| formula | method | remark | result |
|---|---|---|---|
| HfMo2 on InAlAs2(110) | r²SCAN with HSE06 band edges | this method failed its lab check | electron barrier 0.40 eV; hole barrier 0.96 eV |
| interface between CuAu(101) and AlPO₄(10−12) | r²SCAN+rVV10 with HSE06 band edges | - | electron barrier 3.51 eV |
| 4H-SiC channel with an amorphous Nb₀.₆Zr₀.₄O₂.₃ dielectric | r²SCAN with hybrid band edges | a learned potential made the glass; this method failed a lab check: barrier for electrons | electron barrier -0.174 eV |
| P-3m1 Sb2Te(0001) on Pnma BaCu2Se2(101) | r²SCAN+rVV10 with HSE06 band edges | this method failed a lab check: a barrier's change between two metals on one substrate | electron barrier 0.96 eV; hole barrier 0.73 eV |
| GaN channel with an amorphous Ti₀.₉Ca₀.₁O₁.₉ dielectric | r²SCAN with hybrid band edges | a learned potential made the glass; this method failed a lab check: barrier for electrons | electron barrier 0.746 eV |
| Bi₂Se₃ monolayer contacted by Td-MoTe₂ | r²SCAN+rVV10 with HSE06 band edges | this method failed a lab check: a barrier's change between two contacts, against spectra | electron barrier -0.533 eV |
| amorphous Nb0.8Ti0.2O2.4 on monolayer WS2 | r²SCAN with hybrid band edges | a learned potential made the glass; this method failed its lab check | electron barrier -0.155 eV; hole barrier 2.971 eV |
| orthorhombic PtSi(101) on an orthorhombic BiF₃(101) substrate | r²SCAN+rVV10 with HSE06 band edges | this method failed a lab check: a barrier's change between two metals on one substrate | electron barrier 1.57 eV |
| monoclinic CoGe(100) on a sillenite Bi₁₂GeO₂₀(110) substrate | r²SCAN+rVV10 with HSE06 band edges | this method failed a lab check: a barrier's change between two metals on one substrate | electron barrier 0.85 eV |
| Pbcn W2C(010) on Ima2 Ca2Al2O5(010) | r²SCAN+rVV10 with HSE06 band edges | this method failed a lab check: a barrier's change between two metals on one substrate | electron barrier 1.24 eV; hole barrier 4.05 eV |
| tetragonal NbAs(001) on a scheelite-type ZrGeO₄(001) substrate | r²SCAN+rVV10 with HSE06 band edges | this method failed a lab check: a barrier's change between two metals on one substrate | electron barrier 1.44 eV; hole barrier 4.34 eV |
| Heusler Co₂FeGa(100) on a matlockite-type PbBrF(001) substrate | r²SCAN+rVV10 with HSE06 band edges | this method failed a lab check: a barrier's change between two metals on one substrate | electron barrier 0.12 eV |
| WC-type ZrTe(10-10) on an orthorhombic Bi₂SiO₅(100) substrate | r²SCAN+rVV10 with HSE06 band edges | this method failed a lab check: a barrier's change between two metals on one substrate | electron barrier 0.78 eV |
| interface between Ir and InAs(001) | r²SCAN with HSE06 band edges | this method failed a lab check: a barrier's change between two contacts on one III–V crystal; this method failed a lab check: a barrier's change between two nitrides or other such compounds on Si or Ge | electron barrier -0.14 eV; hole barrier 0.39 eV |
| BiOI monolayer contacted by W(100) | r²SCAN+rVV10 with HSE06 band edges | the sheet didn't stay whole; this method failed a lab check: a barrier's change between two contacts, against spectra | electron barrier -0.773 eV |
| cubic Fe(100) on a cubic BP(100) substrate | r²SCAN+rVV10 with HSE06 band edges | this method failed a lab check: a barrier's change between two metals on one substrate | electron barrier 1.03 eV; hole barrier 0.91 eV |
| hexagonal Pd₂Si(10-10) on a zircon-type CaCrO₄(100) substrate | r²SCAN+rVV10 with HSE06 band edges | this method failed a lab check: a barrier's change between two metals on one substrate | electron barrier 0.27 eV; hole barrier 3.29 eV |
| hexagonal Nb₂AlC(0001) on an orthorhombic BiF₃(010) substrate | r²SCAN+rVV10 with HSE06 band edges | this method failed a lab check: a barrier's change between two metals on one substrate | electron barrier 0.49 eV |
| monoclinic NbSe₃(001) on a rhombohedral InSe(0001) substrate | r²SCAN+rVV10 with HSE06 band edges | this method failed a lab check: a barrier's change between two metals on one substrate | electron barrier 0.73 eV; hole barrier 0.40 eV |
| monolayer PbI2 on As(0001) | r²SCAN+rVV10 with HSE06 band edges | this method failed a lab check: a barrier's change between two contacts, against spectra | electron barrier 0.068 eV |
| monolayer BiOCl on Co(0001) | r²SCAN+rVV10 with HSE06 band edges | this method failed a lab check: a barrier's change between two contacts, against spectra | electron barrier -0.404 eV |
| interface between NiAl(110) and AlPO₄(10−12) | r²SCAN+rVV10 with HSE06 band edges | - | electron barrier 3.00 eV |
| P4/mmm TiAl(110) on Pm-3m Rb3AuO(100) | r²SCAN+rVV10 with HSE06 band edges | this method failed a lab check: a barrier's change between two metals on one substrate | electron barrier -0.08 eV; hole barrier 1.04 eV |
| hexagonal CuS(0001) on a tetragonal Bi₂O₂Se(101) substrate | r²SCAN+rVV10 with HSE06 band edges | this method failed a lab check: a barrier's change between two metals on one substrate | electron barrier 0.55 eV; hole barrier 0.31 eV |